Computed values

compound & symmetry & case & theory & remark & result \\
\hline
BaGa$_{2}$H$_{2}$ & P-3m1 & r2SCAN-optimized geometry & r2SCAN with spin–orbit coupling & its Fermi surface is small, so slight doping could change this greatly & ballistic conductance per area (across the (0001) plane) 0.0346 ×10¹⁵ S/m²; ballistic conductance per area (across the (10-10) plane) 0.0431 ×10¹⁵ S/m²; ballistic conductance per area (across the (11-20) plane) 0.0427 ×10¹⁵ S/m²; ballistic conductance per area (across the (10-11) plane) 0.0395 ×10¹⁵ S/m² \\
Zr$_{5}$AgSb$_{3}$ & P6$_{3}$/mcm & r2SCAN-optimized geometry & LAK & - & ballistic conductance per area (across the (0001) plane) 0.389 ×10¹⁵ S/m²; ballistic conductance per area (across the (10-10) plane) 0.213 ×10¹⁵ S/m²; ballistic conductance per area (across the (11-20) plane) 0.215 ×10¹⁵ S/m²; ballistic conductance per area (across the (10-11) plane) 0.345 ×10¹⁵ S/m² \\
9R elemental lithium & R-3m & r2SCAN-optimized geometry & PBEsol & - & ballistic conductance per area (across the (0001) plane) 0.782 ×10¹⁵ S/m²; ballistic conductance per area (across the (10-10) plane) 0.757 ×10¹⁵ S/m²; ballistic conductance per area (across the (11-20) plane) 0.781 ×10¹⁵ S/m²; ballistic conductance per area (across the (10-11) plane) 0.757 ×10¹⁵ S/m² \\
Lu$_{5}$Ge$_{3}$C & P6$_{3}$/mcm & r2SCAN-optimized geometry & r2SCAN & - & ballistic conductance per area (across the (0001) plane) 0.417 ×10¹⁵ S/m²; ballistic conductance per area (across the (10-10) plane) 0.176 ×10¹⁵ S/m²; ballistic conductance per area (across the (11-20) plane) 0.176 ×10¹⁵ S/m²; ballistic conductance per area (across the (10-11) plane) 0.339 ×10¹⁵ S/m² \\
tetragonal dimolybdenum nitride & - & - & LAK & not checked against measurements; the lattice has imaginary phonons at 295 K in one or more functionals & ballistic conductance per area (across the (001) plane) 0.841 ×10¹⁵ S/m²; ballistic conductance per area (across the (100) plane) 0.909 ×10¹⁵ S/m²; ballistic conductance per area (across the (110) plane) 0.906 ×10¹⁵ S/m²; ballistic conductance per area (across the (101) plane) 0.909 ×10¹⁵ S/m²; ballistic conductance per area (across the (111) plane) 0.912 ×10¹⁵ S/m²; ballistic conductance per area (mean over all planes) 0.902 ×10¹⁵ S/m² \\
HfMo2 & P63/mmc & r2SCAN structure & HSE06 & - & ballistic conductance per area (across the (0001) plane) 0.390 ×10¹⁵ S/m²; ballistic conductance per area (across the (10-10) plane) 0.454 ×10¹⁵ S/m²; ballistic conductance per area (across the (11-20) plane) 0.457 ×10¹⁵ S/m²; ballistic conductance per area (across the (10-11) plane) 0.461 ×10¹⁵ S/m² \\
D03 Cu$_{3}$Al & - & - & PBEsol & not checked against measurements; the lattice has imaginary phonons at 295 K in one or more functionals & ballistic conductance per area (across the (001) plane) 1.05 ×10¹⁵ S/m²; ballistic conductance per area (across the (110) plane) 1.03 ×10¹⁵ S/m²; ballistic conductance per area (across the (111) plane) 1.09 ×10¹⁵ S/m²; ballistic conductance per area (mean over all planes) 1.05 ×10¹⁵ S/m² \\
ZrOsSi & Pnma & r2SCAN-relaxed structure, b < a < c & r2SCAN with spin–orbit coupling & it has a gap, or nearly one, in some functional, so may be no metal & ballistic conductance per area (across the (001) plane) 0.0505 ×10¹⁵ S/m²; ballistic conductance per area (across the (100) plane) 0.0453 ×10¹⁵ S/m²; ballistic conductance per area (across the (010) plane) 0.0432 ×10¹⁵ S/m²; ballistic conductance per area (across the (110) plane) 0.0452 ×10¹⁵ S/m²; ballistic conductance per area (across the (101) plane) 0.0530 ×10¹⁵ S/m²; ballistic conductance per area (across the (011) plane) 0.0496 ×10¹⁵ S/m² \\
Zr$_{5}$Sn$_{3}$B & P6$_{3}$/mcm & r2SCAN-optimized geometry & PBEsol & - & ballistic conductance per area (across the (0001) plane) 0.478 ×10¹⁵ S/m²; ballistic conductance per area (across the (10-10) plane) 0.194 ×10¹⁵ S/m²; ballistic conductance per area (across the (11-20) plane) 0.199 ×10¹⁵ S/m²; ballistic conductance per area (across the (10-11) plane) 0.413 ×10¹⁵ S/m² \\
δ-dinickel silicide & - & r2SCAN-relaxed structure, b < a < c & LAK & - & ballistic conductance per area (across the (111) plane) 0.652 ×10¹⁵ S/m² \\
CaHg$_{2}$ & P6/mmm & r2SCAN-optimized geometry & HSE06 & - & ballistic conductance per area (across the (0001) plane) 0.508 ×10¹⁵ S/m²; ballistic conductance per area (across the (10-10) plane) 0.446 ×10¹⁵ S/m²; ballistic conductance per area (across the (11-20) plane) 0.459 ×10¹⁵ S/m²; ballistic conductance per area (across the (10-11) plane) 0.518 ×10¹⁵ S/m² \\
LiSr$_{2}$Ge$_{3}$ & Fddd & r2SCAN-relaxed structure, a < b < c & r2SCAN & its Fermi surface is small, so slight doping could change this greatly & ballistic conductance per area (across the (001) plane) 0.0344 ×10¹⁵ S/m²; ballistic conductance per area (across the (100) plane) 0.0371 ×10¹⁵ S/m²; ballistic conductance per area (across the (010) plane) 0.0562 ×10¹⁵ S/m²; ballistic conductance per area (across the (110) plane) 0.0445 ×10¹⁵ S/m²; ballistic conductance per area (across the (101) plane) 0.0371 ×10¹⁵ S/m²; ballistic conductance per area (across the (011) plane) 0.0494 ×10¹⁵ S/m² \\
CaPtSb & Pnma & r2SCAN-relaxed structure, b < a < c & r2SCAN with spin–orbit coupling & - & ballistic conductance per area (across the (111) plane) 0.420 ×10¹⁵ S/m² \\
Li$_{2}$AgIn & F-43m & r2SCAN-optimized geometry & r2SCAN with spin–orbit coupling & - & ballistic conductance per area (across the (001) plane) 0.768 ×10¹⁵ S/m²; ballistic conductance per area (across the (110) plane) 0.748 ×10¹⁵ S/m²; ballistic conductance per area (across the (111) plane) 0.772 ×10¹⁵ S/m² \\
MnP-type palladium monosilicide & Pnma & - & TASK & not checked against measurements & ballistic conductance per area (across the (001) plane) 0.462 ×10¹⁵ S/m²; ballistic conductance per area (across the (100) plane) 0.629 ×10¹⁵ S/m²; ballistic conductance per area (across the (010) plane) 0.501 ×10¹⁵ S/m²; ballistic conductance per area (across the (110) plane) 0.548 ×10¹⁵ S/m²; ballistic conductance per area (across the (101) plane) 0.592 ×10¹⁵ S/m²; ballistic conductance per area (across the (011) plane) 0.508 ×10¹⁵ S/m² \\
A15 Nb3Si & Pm-3n & r2SCAN structure & HSE06 & the lattice has imaginary phonons at 295 K in one or more functionals & ballistic conductance per area (across the (001) plane) 0.718 ×10¹⁵ S/m²; ballistic conductance per area (across the (110) plane) 0.777 ×10¹⁵ S/m²; ballistic conductance per area (across the (111) plane) 0.793 ×10¹⁵ S/m² \\
tetragonal WSi2 & I4/mmm & r2SCAN structure & PBEsol & - & ballistic conductance per area (across the (001) plane) 0.150 ×10¹⁵ S/m²; ballistic conductance per area (across the (100) plane) 0.135 ×10¹⁵ S/m²; ballistic conductance per area (across the (110) plane) 0.138 ×10¹⁵ S/m²; ballistic conductance per area (across the (101) plane) 0.156 ×10¹⁵ S/m²; ballistic conductance per area (across the (111) plane) 0.148 ×10¹⁵ S/m² \\
pentatitanium trisilicide & P6$_{3}$/mcm & - & r2SCAN with spin–orbit coupling & not checked against measurements & ballistic conductance per area (across the (0001) plane) 0.397 ×10¹⁵ S/m²; ballistic conductance per area (across the (10-10) plane) 0.281 ×10¹⁵ S/m²; ballistic conductance per area (across the (11-20) plane) 0.280 ×10¹⁵ S/m²; ballistic conductance per area (across the (10-11) plane) 0.375 ×10¹⁵ S/m²; ballistic conductance per area (mean over all planes) 0.340 ×10¹⁵ S/m² \\
Ti$_{5}$CuSb$_{3}$ & P6$_{3}$/mcm & r2SCAN-optimized geometry & HSE06 & - & ballistic conductance per area (across the (0001) plane) 0.404 ×10¹⁵ S/m²; ballistic conductance per area (across the (10-10) plane) 0.256 ×10¹⁵ S/m²; ballistic conductance per area (across the (11-20) plane) 0.260 ×10¹⁵ S/m²; ballistic conductance per area (across the (10-11) plane) 0.368 ×10¹⁵ S/m² \\
alpha-moly disilicide & - & - & LAK & not checked against measurements & ballistic conductance per area (across the (001) plane) 0.103 ×10¹⁵ S/m²; ballistic conductance per area (across the (100) plane) 0.0995 ×10¹⁵ S/m²; ballistic conductance per area (across the (110) plane) 0.104 ×10¹⁵ S/m²; ballistic conductance per area (across the (101) plane) 0.113 ×10¹⁵ S/m²; ballistic conductance per area (across the (111) plane) 0.110 ×10¹⁵ S/m²; ballistic conductance per area (mean over all planes) 0.113 ×10¹⁵ S/m² \\
CsRu2As2 & I4/mmm & r2SCAN structure & LAK & - & ballistic conductance per area (across the (001) plane) 0.116 ×10¹⁵ S/m²; ballistic conductance per area (across the (100) plane) 0.388 ×10¹⁵ S/m²; ballistic conductance per area (across the (110) plane) 0.400 ×10¹⁵ S/m²; ballistic conductance per area (across the (101) plane) 0.382 ×10¹⁵ S/m²; ballistic conductance per area (across the (111) plane) 0.398 ×10¹⁵ S/m² \\
LaNiSi2 & Cmcm & r2SCAN structure, axes c < a < b & r2SCAN with spin–orbit coupling & - & ballistic conductance per area (across the (111) plane) 0.529 ×10¹⁵ S/m² \\
Ta$_{2}$Be & I4/mcm & - & HSE06 & not checked against measurements & ballistic conductance per area (across the (001) plane) 0.635 ×10¹⁵ S/m²; ballistic conductance per area (across the (100) plane) 0.493 ×10¹⁵ S/m²; ballistic conductance per area (across the (110) plane) 0.508 ×10¹⁵ S/m²; ballistic conductance per area (across the (101) plane) 0.611 ×10¹⁵ S/m²; ballistic conductance per area (across the (111) plane) 0.592 ×10¹⁵ S/m²; ballistic conductance per area (mean over all planes) 0.565 ×10¹⁵ S/m² \\
NbSn$_{2}$ & Fddd & r2SCAN-relaxed structure, a < b < c & PBEsol & - & ballistic conductance per area (across the (111) plane) 0.364 ×10¹⁵ S/m² \\
LaPd$_{2}$In & P6$_{3}$/mmc & r2SCAN-optimized geometry & LAK & - & ballistic conductance per area (across the (0001) plane) 0.370 ×10¹⁵ S/m²; ballistic conductance per area (across the (10-10) plane) 0.609 ×10¹⁵ S/m²; ballistic conductance per area (across the (11-20) plane) 0.598 ×10¹⁵ S/m²; ballistic conductance per area (across the (10-11) plane) 0.584 ×10¹⁵ S/m² \\
B19 MoRh & Pmma & - & LAK & not checked against measurements; the lattice has imaginary phonons at 295 K in one or more functionals & ballistic conductance per area (across the (001) plane) 0.994 ×10¹⁵ S/m²; ballistic conductance per area (across the (100) plane) 1.07 ×10¹⁵ S/m²; ballistic conductance per area (across the (010) plane) 1.29 ×10¹⁵ S/m²; ballistic conductance per area (across the (110) plane) 1.30 ×10¹⁵ S/m²; ballistic conductance per area (across the (101) plane) 1.11 ×10¹⁵ S/m²; ballistic conductance per area (across the (011) plane) 1.26 ×10¹⁵ S/m² \\
K$_{2}$Ni$_{12}$As$_{7}$ & P-6 & r2SCAN-optimized geometry & r2SCAN with spin–orbit coupling & - & ballistic conductance per area (across the (0001) plane) 0.559 ×10¹⁵ S/m²; ballistic conductance per area (across the (10-10) plane) 0.236 ×10¹⁵ S/m²; ballistic conductance per area (across the (11-20) plane) 0.235 ×10¹⁵ S/m²; ballistic conductance per area (across the (10-11) plane) 0.516 ×10¹⁵ S/m² \\
Hf5Rh2In4 & Pbam & r2SCAN structure, axes c < a < b & PBEsol & - & ballistic conductance per area (across the (111) plane) 0.337 ×10¹⁵ S/m² \\
PtCu$_{3}$ & Pm-3m & - & RPBE & not checked against measurements & ballistic conductance per area (across the (001) plane) 0.771 ×10¹⁵ S/m²; ballistic conductance per area (across the (110) plane) 0.837 ×10¹⁵ S/m²; ballistic conductance per area (across the (111) plane) 0.843 ×10¹⁵ S/m²; ballistic conductance per area (mean over all planes) 0.816 ×10¹⁵ S/m² \\
BaCu & P63/mmc & r2SCAN structure & LAK & without dispersion, so weakly bound layers or chains may lie too far apart & ballistic conductance per area (across the (0001) plane) 0.200 ×10¹⁵ S/m²; ballistic conductance per area (across the (10-10) plane) 0.228 ×10¹⁵ S/m²; ballistic conductance per area (across the (11-20) plane) 0.227 ×10¹⁵ S/m²; ballistic conductance per area (across the (10-11) plane) 0.235 ×10¹⁵ S/m² \\
Lu$_{6}$Ni$_{2}$Sn & Immm & r2SCAN-relaxed structure, a < b < c & r2SCAN with spin–orbit coupling & - & ballistic conductance per area (across the (001) plane) 0.152 ×10¹⁵ S/m²; ballistic conductance per area (across the (100) plane) 0.170 ×10¹⁵ S/m²; ballistic conductance per area (across the (010) plane) 0.153 ×10¹⁵ S/m²; ballistic conductance per area (across the (110) plane) 0.164 ×10¹⁵ S/m²; ballistic conductance per area (across the (101) plane) 0.168 ×10¹⁵ S/m²; ballistic conductance per area (across the (011) plane) 0.153 ×10¹⁵ S/m² \\
BaIrIn$_{2}$ & Cmcm & r2SCAN-optimized geometry with lattice parameters a < c < b & r2SCAN & - & ballistic conductance per area (across the (111) plane) 0.392 ×10¹⁵ S/m² \\